First-principles data

[ωB97M-V/SMD//B3LYP-D4] wet-etch step in which HF in water breaks the SiH₂-Si bond on a Si(100)-like edge of the H-capped Si10 cage, 3 additional explicit water molecules, 1 M etchant, direct pathway without adduct formation (remark: this method missed its lab check; the change with temperature is unreliable): Gibbs energy barrier at 80 °C (largest rise from the reactants or any minimum reached first) = 117.7 kJ/mol, log10 of the Eyring rate per bond in s⁻¹ (80 °C, 1 mol/L of etchant) = -4.5
[ωB97M-V/SMD//B3LYP-D4] H₃PO₄-aided aqueous reaction of water with the SiO₂ model cluster Si(OSiH₃)₃-OH that breaks the Si–O bond, 3 additional explicit H₂O, etchant at 1 mol L⁻¹, associative reaction path (remark: this method missed its lab check; the change with temperature is unreliable): Gibbs energy barrier at 80 °C (largest rise from the reactants or any minimum reached first) = 92.2 kJ/mol, log10 of the Eyring rate per bond in s⁻¹ (80 °C, 1 mol/L of etchant) = -0.8, Gibbs energy barrier at 160 °C (largest rise from the reactants or any minimum reached first) = 110.9 kJ/mol, log10 of the Eyring rate per bond in s⁻¹ (160 °C, 1 mol/L of etchant) = -0.4
[ωB97M-V/SMD//B3LYP-D4] V–O bond cleavage in VO(OH)₂-OVO(OH)₂ (a cluster model of V₂O₅) by HF₂⁻ in aqueous solution, 3 additional explicit H₂O, etchant at 1 mol L⁻¹, path starting with binding of the new group at the metal center (remark: this method missed its lab check; the change with temperature is unreliable; the metal has fewer neighbors than in many solids, so may react far more easily than its film; the metal may hold too few waters; ωB97M-V's barriers on metals are below measured ones; forms with a further bridge, which can be much lower, were left out): Gibbs energy barrier at 80 °C (largest rise from the reactants or any minimum reached first) = 55.6 kJ/mol, log10 of the Eyring rate per bond in s⁻¹ (80 °C, 1 mol/L of etchant) = 4.6
[ωB97M-V/SMD//B3LYP-D4] aqueous reaction Si(NH₂)₂(OH)-NHSiH₃ + NH₂O⁻ (Si–N scission, SiN_x cluster model), 3 additional explicit H₂O, etchant at 1 mol L⁻¹, associative reaction path (remark: this method missed its lab check; the change with temperature is unreliable; ωB97M-V's Si-N barriers are far below those from measured etch rates): Gibbs energy barrier at 80 °C (largest rise from the reactants or any minimum reached first) = 61.5 kJ/mol, log10 of the Eyring rate per bond in s⁻¹ (80 °C, 1 mol/L of etchant) = 3.8
[ωB97M-V/SMD//B3LYP-D4] the aqueous cleavage of the Si-Si bond of SiH2(OH)-Si(SiH3)2GeH3 (a cluster model of SiGe) by OH⁻, 3 further explicit waters, etchant at 1 mol/L, associative path (remark: this method missed its lab check; the change with temperature is unreliable): Gibbs energy barrier at 80 °C (largest rise from the reactants or any minimum reached first) = 56.9 kJ/mol, log10 of the Eyring rate per bond in s⁻¹ (80 °C, 1 mol/L of etchant) = 4.4
[ωB97M-V/SMD//B3LYP-D4] aqueous reaction Si(NH₂)₃-NHSiH₃ + NH₂O⁻ (Si–N scission, SiN_x cluster model), 3 additional explicit H₂O, etchant at 1 mol L⁻¹, associative reaction path (remark: this method missed its lab check; the change with temperature is unreliable; ωB97M-V's Si-N barriers are far below those from measured etch rates): Gibbs energy barrier at 80 °C (largest rise from the reactants or any minimum reached first) = 71.8 kJ/mol, log10 of the Eyring rate per bond in s⁻¹ (80 °C, 1 mol/L of etchant) = 2.3
[ωB97M-V/SMD//B3LYP-D4] Ga–N bond cleavage by aqueous H₃PO₄ in [Ga(OH)₃–NH₂]⁻ (a cluster model of GaN in alkaline solution), 3 additional explicit H₂O, etchant at 1 mol L⁻¹, path starting with binding of the new group at the metal center (remark: this method missed its lab check; the change with temperature is unreliable; the metal has fewer neighbors than in many solids, so may react far more easily than its film; the metal may hold too few waters; ωB97M-V's barriers on metals are below measured ones): Gibbs energy barrier at 80 °C (largest rise from the reactants or any minimum reached first) = 33.8 kJ/mol, log10 of the Eyring rate per bond in s⁻¹ (80 °C, 1 mol/L of etchant) = 7.9, Gibbs energy barrier at 160 °C (largest rise from the reactants or any minimum reached first) = 34.4 kJ/mol, log10 of the Eyring rate per bond in s⁻¹ (160 °C, 1 mol/L of etchant) = 8.8
[ωB97M-V/SMD//B3LYP-D4] aqueous cleavage of the Ge-O bond of GeH(GeH3)2-OH (a cluster model of germanium) by HF with H3O⁺, 1 M pre-complexed etchant, +3 explicit H2O, associative route (remark: this method missed its lab check; the change with temperature is unreliable; rough, as its top isn't a saddle): Gibbs energy barrier at 80 °C (largest rise from the reactants or any minimum reached first) = 19.3 kJ/mol, log10 of the Eyring rate per bond in s⁻¹ (80 °C, 1 mol/L of preassociated etchant) = 10.0